DFT results

HSE06 ΔSCF gives an added Si atom (bonded to 3 N at 1.85 to 1.93 Å; 0.6 Å into the GaN from the interface at the Ga face (0001) of GaN) at a Ga dangling bond (backed by three N) with Si in place of the Ga (charge 0; 0.6 Å into the GaN from the interface at the Ga face (0001) of GaN) in a stack of GaN capped with SiO$_{2}$ on its polar surfaces (remark: atoms' shifts narrowly missed their lab check; one small model of the interface; the frozen core made Si's shifts 12% too large in test molecules; includes this model's interface dipole) a core-level Si 2p binding-energy shift (relative to the mean line inside the amorphous SiO2 without the defect) of -2.69 eV.

r2SCAN ΔSCF on HSE06 geometries predicts that a Si atom (bonded to 4 O at 1.60 to 1.80 Å; 3.3 Å from the defect's centre; 1.6 Å into the amorphous SiO2 from the interface) at an O vacancy with added H (charge +3; 0.3 Å into the amorphous InGaZnO4 from the interface) in a stack of amorphous InGaZnO$_{4}$ with an amorphous SiO$_{2}$ overlayer (model #2) (remark: atoms' shifts narrowly missed their lab check; one small model of the interface; includes a wider rearrangement of the stack; atoms move off their sites; the passivant doesn't stay bonded at the defect; the frozen core made Si's shifts 12% too large in test molecules) has a core-level Si 2p binding-energy shift (relative to the same atom without the defect) of 1.54 eV.

PBEsol ΔSCF on HSE06 geometries predicts that a Si atom (bonded to 3 O at 1.62 to 1.64 Å and 1 Si at 2.43 Å; 1.4 Å from the defect's centre; 3.6 Å into the amorphous SiO2 from the interface) at an O vacancy (charge 0; 3.4 Å into the amorphous SiO2 from the interface) in a stack of SiO$_{2}$/Si(110) interface (remark: atoms' shifts narrowly missed their lab check; one small model of the interface; the frozen core made Si's shifts 12% too large in test molecules) has a core-level Si 2p binding-energy shift (relative to the same atom without the defect) of -0.57 eV, an initial-state part of the Si 2p shift (relative to the same atom without the defect) of -0.10 eV and a final-state (screening) part of the Si 2p shift (relative to the same atom without the defect) of -0.47 eV.

PBEsol ΔSCF on HSE06 geometries predicts that a Si atom (bonded to 4 Si at 2.35 to 2.37 Å; 5.6 Å from the defect's centre; 8.6 Å into the Si from the other interface) at interstitial H (charge -1; 7.4 Å into the Si from the interface) in a stack of Al$_{2}$O$_{3}$/Si(001) interface (remark: atoms' shifts narrowly missed their lab check; one small model of the interface; the frozen core made Si's shifts 12% too large in test molecules) has a core-level Si 2p binding-energy shift (relative to the same atom without the defect) of -0.29 eV, an initial-state part of the Si 2p shift (relative to the same atom without the defect) of -0.26 eV and a final-state (screening) part of the Si 2p shift (relative to the same atom without the defect) of -0.03 eV.

r2SCAN ΔSCF on HSE06 geometries gives a Si atom (bonded to 1 O at 1.70 Å and 2 Si at 2.42 to 2.43 Å; 0.0 Å from the defect's centre; 0.1 Å into the Si from the Si/SiO2 interface at the channel's lower face) at a Si dangling bond (backed by two Si and one O) (charge -1; 0.1 Å into the Si from the Si/SiO2 interface at the channel's lower face) in a stack of ZrO2/SiO2 on Si(001) (remark: atoms' shifts narrowly missed their lab check; one small model of the interface; the frozen core made Si's shifts 12% too large in test molecules) a core-level Si 2p binding-energy shift (relative to the same atom without the defect) of -1.60 eV.

PBEsol ΔSCF on HSE06 geometries gives a Si atom (bonded to 1 N at 1.80 Å and 3 Si at 2.29 to 2.45 Å; 1.0 Å from the defect's centre; 1.3 Å into the amorphous Si4O5N2 from the interface) at an N vacancy (charge -1; 1.6 Å into the amorphous Si4O5N2 from the interface) in a stack of Si$_{4}$O$_{5}$N$_{2}$/Si(001) interface (remark: atoms' shifts narrowly missed their lab check; one small model of the interface; the frozen core made Si's shifts 12% too large in test molecules; includes this model's interface dipole; not converged with the cell's size) a core-level Si 2p binding-energy shift (relative to the mean line inside the Si without the defect) of 0.35 eV and an initial-state part of the Si 2p shift (relative to the mean line inside the Si without the defect) of -0.11 eV.

PBEsol ΔSCF on HSE06 geometries gives a Si atom (bonded to 3 N at 1.70 to 1.74 Å and 1 Br at 2.20 Å; bonded to the added Br; 2.0 Å into the amorphous Si3N4 from the interface) at a Si dangling bond (backed by three N) with added Br (charge 0; 2.6 Å into the amorphous Si3N4 from the interface) in a stack of SiO$_{2}$ over Si$_{3}$N$_{4}$ (remark: atoms' shifts narrowly missed their lab check; one small model of the interface; the frozen core made Si's shifts 12% too large in test molecules) a core-level Si 2p binding-energy shift (relative to the mean line inside the amorphous Si3N4 without the defect) of 0.43 eV, an initial-state part of the Si 2p shift (relative to the mean line inside the amorphous Si3N4 without the defect) of 0.37 eV and a final-state (screening) part of the Si 2p shift (relative to the mean line inside the amorphous Si3N4 without the defect) of 0.06 eV.

PBEsol ΔSCF on r2SCAN geometries predicts that S substituting for C adjacent to B substituting for C in 4H-SiC (4H polytype, charge -1, on the C site with 4 Si at 1.88 to 1.90 Å and the C site with 4 Si at 1.89 Å, atom: Si with 2 C at 1.85 to 1.86 Å, 1 B at 1.87 Å and 1 S at 2.18 Å, 1.9 Å from the defect) (remark: such values missed their lab check; the frozen core may make Si's shifts 10 to 20% too large) has a core-level Si 2p binding-energy shift (relative to the same site in the perfect crystal) of -0.57 eV and a core-level Si 2p binding-energy shift (relative to the mean over Si's sites in the perfect crystal) of -0.55 eV.

r2SCAN ΔSCF predicts that an In vacancy adjacent to Si substituting for In in CuAu-I ordered InGaAs$_{2}$ (In and Ga in alternate (001) planes (the real alloy is mostly random), charge -2, atom: Si with 4 As at 2.39 to 2.43 Å, part of the defect) (remark: such values missed their lab check; one k-point can split like atoms by about 0.3 eV; the frozen core may make Si's shifts 10 to 20% too large) has a core-level Si 2p binding-energy shift (relative to Si on Ga's site at charge +1) of -0.89 eV, an initial-state part of the Si 2p shift (relative to Si on Ga's site at charge +1) of -0.89 eV and a final-state (screening) part of the Si 2p shift (relative to Si on Ga's site at charge +1) of 0.00 eV.

LAK ΔSCF on r2SCAN geometries predicts that a Si atom (bonded to 4 O at 1.57 to 1.67 Å; 3.0 Å from the defect's centre; 4.5 Å into the amorphous SiO2 from the electrode's outer plane) at Mg on Si's site (3.2 Å into the amorphous SiO2 from the electrode's outer plane) in a stack of amorphous SiO2 between Mo(110) electrodes with 1.8 more O per nm² (remark: atoms' shifts narrowly missed their lab check; one small model of the interface; the stack has a lower, rebuilt form; includes a wider rearrangement of the stack; the shift's zero is unsure by a few tenths of an eV; the frozen core made Si's shifts 12% too large in test molecules) has a core-level Si 2p binding-energy shift (relative to the mean line 3 to 5.5 Å from the metal in the amorphous SiO2 without the defect) of -0.57 eV.

r2SCAN ΔSCF on HSE06 geometries predicts that a Si atom (bonded to 2 Si at 2.35 Å and 1 Ge at 2.55 Å; 2.0 Å from the defect's centre; 7.9 Å into the Si0.75Ge0.25 from the interface) at a Si vacancy (charge 0; 8.9 Å into the Si0.75Ge0.25 from the interface) in a stack of SiO$_{2}$/Si$_{0.75}$Ge$_{0.25}$(001) strained to Si (remark: atoms' shifts narrowly missed their lab check; one small model of the interface; the alloy is an ordered stand-in; the frozen core made Si's shifts 12% too large in test molecules; not converged with the cell's size) has a core-level Si 2p binding-energy shift (relative to the same atom without the defect) of -0.10 eV.

r2SCAN ΔSCF on HSE06 geometries predicts that a Si atom (bonded to 2 Si at 2.36 to 2.50 Å and 1 Ge at 2.40 Å; 2.0 Å from the defect's centre; 3.5 Å into the Si0.5Ge0.5 from the interface) at a Si vacancy (charge 0; 4.9 Å into the Si0.5Ge0.5 from the interface) in a stack of Si$_{0.5}$Ge$_{0.5}$ grown pseudomorphically on Si(001) (remark: atoms' shifts narrowly missed their lab check; one small model of the interface; the frozen core made Si's shifts 12% too large in test molecules) has a core-level Si 2p binding-energy shift (relative to the mean line inside the Si0.5Ge0.5 without the defect) of 0.04 eV.

PBEsol ΔSCF on HSE06+D3(BJ) geometries gives a Si atom (bonded to 3 O at 1.62 to 1.66 Å and 1 Si at 2.35 Å; 1.6 Å from the defect's centre; 3.1 Å into the amorphous SiO2 from the interface) at an O vacancy (charge 0; 1.8 Å into the amorphous SiO2 from the interface) in a stack of amorphous SiO$_{2}$/monolayer MoS$_{2}$ stack (remark: atoms' shifts narrowly missed their lab check; one small model of the interface; the frozen core made Si's shifts 12% too large in test molecules) a core-level Si 2p binding-energy shift (relative to the mean line inside the amorphous SiO2 without the defect) of -0.78 eV, an initial-state part of the Si 2p shift (relative to the mean line inside the amorphous SiO2 without the defect) of -0.19 eV and a final-state (screening) part of the Si 2p shift (relative to the mean line inside the amorphous SiO2 without the defect) of -0.59 eV.

PBEsol ΔSCF on HSE06 geometries gives a Si atom (bonded to 3 O at 1.62 to 1.64 Å and 1 Si at 2.42 Å; 1.4 Å from the defect's centre; 6.1 Å into the amorphous SiO2 from the interface) at an O vacancy (charge 0; 6.2 Å into the amorphous SiO2 from the interface) in a stack of monoclinic-phase (001) HfO$_{2}$ on top of a-SiO$_{2}$ (remark: atoms' shifts narrowly missed their lab check; one small model of the interface; the frozen core made Si's shifts 12% too large in test molecules) a core-level Si 2p binding-energy shift (relative to the same atom without the defect) of -0.65 eV, an initial-state part of the Si 2p shift (relative to the same atom without the defect) of -0.18 eV and a final-state (screening) part of the Si 2p shift (relative to the same atom without the defect) of -0.47 eV.

r2SCAN ΔSCF on HSE06 geometries gives a Si atom (bonded to 2 O at 1.63 to 1.64 Å and 2 Si at 2.37 to 2.44 Å; 4.6 Å from the defect's centre; 0.2 Å into the Si from the Si/SiO2 interface at the channel's upper face) at interstitial H (charge +1; 0.9 Å into the Si from the Si/SiO2 interface at the channel's upper face) in a stack of HfO$_{2}$ on Si(001) with an interfacial SiO$_{2}$ layer (remark: atoms' shifts narrowly missed their lab check; one small model of the interface; the frozen core made Si's shifts 12% too large in test molecules) a core-level Si 2p binding-energy shift (relative to the mean line inside the Si without the defect) of 2.30 eV.

HSE06 ΔSCF gives a Si atom (bonded to 4 O at 1.60 to 1.62 Å; 4.4 Å into the amorphous SiO2 from the interface) in a stack of SiO2 on diamond(111) (remark: atoms' shifts narrowly missed their lab check; one small model of the interface; the frozen core made Si's shifts 12% too large in test molecules) a core-level Si 2p binding-energy shift (relative to the mean line inside the amorphous SiO2) of -0.15 eV.